At the r2SCAN on HSE06 geometries level, Mo on Hf's site in monoclinic HfO2 (P21/c) (charge -3, spin 1/2, about C1 symmetry, nucleus: O with 2 Hf at 1.95 to 1.99 Å and 1 Mo at 2.04 Å, 2.04 Å from the atom with the most spin) (remark: this charge is never the stable one; in a test radical the isotropic part was over 25% off the all-electron value) shows an isotropic ¹⁷O hyperfine coupling a of -6.60 MHz and an axial ¹⁷O hyperfine coupling b (A∥ = a + 2b) of -8.09 MHz.

At the DD-PBE0 on HSE06 geometries level, B on Si's site next to C on O's site in alpha-quartz SiO2 (P3221) (charge 0, spin 1/2, about C1 symmetry, nucleus: O with 2 Si at 1.61 to 1.63 Å, 2.93 Å from the atom with the most spin) shows an isotropic ¹⁷O hyperfine coupling a of -9.62 MHz, an axial ¹⁷O hyperfine coupling b (A∥ = a + 2b) of -1.59 MHz, a quadrupole coupling eQVzz/h of ¹⁷O of -5.79 MHz and a net spin on the atom (in its Voronoi cell) of 0.011 electrons.

According to r2SCAN on HSE06 geometries, Zr on Al's site in α-Al2O3 (R-3c) (charge 0, spin 1/2, about C1 symmetry, nucleus: O with 3 Al at 1.80 to 1.95 Å and 1 Zr at 2.07 Å, 2.07 Å from the atom with the most spin) (remark: in a test radical the isotropic part was over 25% off the all-electron value) has an isotropic ¹⁷O hyperfine coupling a of -6.42 MHz and an axial ¹⁷O hyperfine coupling b (A∥ = a + 2b) of -6.41 MHz.